DFT results

rVV10 gives Hf2TiN (No. 71) a density of states within about 0.2 eV of the Fermi level of 0.608 states/eV per atom and a mean Fermi velocity of 3.274 10⁵ m/s. DFT-r2SCAN gives InGa4As2Sb3 (No. 44) (+2% biaxial strain in the (001) plane) a longest distance from As to its first shell of neighbours of 2.678 Å and a strain normal to the (001) plane of -1.816 %. DFT-PBEsol predicts that Ca3Zn2P4 (No. 12) has a lowest optical phonon at the zone centre (negative if imaginary) of 102.3 cm⁻¹. DFT-r2SCAN gives MnRhPtSn (No. 216) (remark: without LO-TO splitting) a top optical phonon of 195 cm-1.